| crystal | system | functional | remark | result |
|---|---|---|---|---|
| bilayer of WSSe (S-W-Se from the bottom) on MoSe2 sliding from AbA BaB to AbA CbC stacking | sites lettered from the bottom, anions in capitals, strained to a common lattice | rev-vdW-DF2 | not checked against measurements; sensitive to the choice of valence shells | interlayer binding energy (in AbA BaB stacking) 22.58 meV/Å²; sliding barrier (out of AbA BaB stacking) 23.92 meV per unit cell; sliding barrier per area (out of AbA BaB stacking) 2.597 meV/Å²; sliding barrier (out of AbA CbC stacking) 6.18 meV per unit cell; peak interlayer shear stress (out of AbA BaB stacking) 570 MPa |
| monolayer MoS2 on a polar monolayer of α-In2Se3-type Al2Se3 | 2×2 on √3×√3 cells, rotated by 30°, the polar layer strained to fit, the polar layer's dipole towards MoS2, which lies on its fourfold side | r²SCAN+rVV10 | not checked against measurements | interlayer binding energy 15.22 meV/Å²; interlayer spacing between the facing atomic planes 3.480 Å; electrostatic potential step (vacuum above minus below) 1.887 V; electron transfer from the polar layer to MoS2 3.22 ×10¹² cm⁻² |
| a bilayer of WSSe (Se-W-S from the bottom) on WSe2 sliding from AbA BaB to AbA CbC stacking | sites lettered from the bottom, anions in capitals, strained to a common lattice | DFT-LDA | not checked against measurements; the LDA lacks long-range dispersion | interlayer binding energy (in AbA BaB stacking) 13.54 meV/Å² |
| 5-layer stack of BN in Ab Bc Cb Ac Ca stacking | sites lettered from the bottom, anions in capitals | r²SCAN+rVV10 | not checked against measurements | interlayer binding energy (per interface) 21.42 meV/Å²; electrostatic potential step (vacuum above minus below) -5.2 mV; out-of-plane 2D polarization (positive upward) -0.046 pC/m |
| a bilayer of WSSe (S-W-Se from the bottom) on MoSSe (S-Mo-Se from the bottom) sliding from AbA BcB to AbA CaC stacking | sites lettered from the bottom, anions in capitals, strained to a common lattice | rev-vdW-DF2 | not checked against measurements; sensitive to the choice of valence shells | interlayer binding energy (in AbA BcB stacking) 22.73 meV/Å²; sliding barrier (out of AbA BcB stacking) 19.40 meV per unit cell; sliding barrier per area (out of AbA BcB stacking) 2.147 meV/Å²; sliding barrier (out of AbA CaC stacking) 12.80 meV per unit cell; peak interlayer shear stress (out of AbA BcB stacking) 557 MPa |
| a 5-layer stack of MoS2 in AbA CaC AbA BaB AcA stacking | sites lettered from the bottom, anions in capitals | r²SCAN+rVV10 | not checked against measurements | interlayer binding energy (per interface) 22.18 meV/Å²; electrostatic potential step (vacuum above minus below) -56.6 mV; out-of-plane 2D polarization (positive upward) -0.501 pC/m |
| an antiparallel bilayer of SnSe2 sliding from AbC AcB to AbC BaC stacking | at +4% biaxial strain, sites lettered from the bottom, anions in capitals | rev-vdW-DF2 | not checked against measurements; sensitive to the choice of valence shells | interlayer binding energy 20.03 meV/Å²; sliding barrier 38.10 meV per unit cell; sliding barrier per area 2.761 meV/Å²; peak interlayer shear stress 612 MPa |
| 3-layer stack of GaS in AbbA BccB CbbC stacking | sites lettered from the bottom, anions in capitals | DFT-LDA | not checked against measurements; the LDA lacks long-range dispersion | interlayer binding energy (per interface) 8.47 meV/Å² |